DFT results

According to r2SCAN+SOC, a neutral Ta-on-Ru antisite (Ta(Ru)) (14-fold site) in TaRu3Si2 (P4/mmm) (24-atom supercell, referenced to the pure elements) (remark: doubtful: it includes the strain energy of another functional's geometry) has a ΔEf of 1.90 eV.
According to DFT-HSE06, Pd8SeS (P-4) (remark: doubtful: it includes the strain energy of another functional's geometry) has a heat of formation of -0.34 eV atom⁻¹.
At the r2SCAN+SOC level, a neutral Pd-on-Rh antisite in Sc4Rh2PdZn (R-3m) (32-atom cell, from the pure elements) (remark: doubtful: it includes the strain energy of another functional's geometry) shows a ΔEf of 0.21 eV.
According to r2SCAN+rVV10, the neutral Pd vacancy (V(Pd)) (next to 6 Ni, 2 Pd and 4 Sn) in Pd3Ni3Sn2 (Pmmm) (32-atom supercell, referenced to the pure elements) has a ΔEf of 1.60 eV.
At the DFT-r2SCAN level, a Ni atom occupying a Co lattice site (Ni(Co)) in CoPt3 (Pmmm) (1 of 8 replaced) shows an average DOS within approximately ±0.4 eV of the Fermi level of 1.004 states/eV per atom, a spin polarization near EF of -23.88 %, a net spin magnetisation per cell of 23.74 Bohr magnetons and a maximum local spin moment of 2.250 Bohr magnetons.
According to DFT-r2SCAN, a neutral Sc-on-Sn antisite (Sc(Sn)) in YScSn (P4/nmm) (cell size N_atoms = 24) has a mean radial shift ⟨Δr⟩ of the defect's first neighbours (negative if inward) of 0.059 Å and a max. displacement of host atoms of 0.101 Å.
According to WC, the (100) surface of In3PAs2 (Imm2) (6.4 Å film) has an ionization energy of 5.00 eV.
According to DFT-PBEsol, a MgH2OCl2(100) slab (Pnma) (4.4-Å-thick slab) has an ionization energy of 7.27 eV.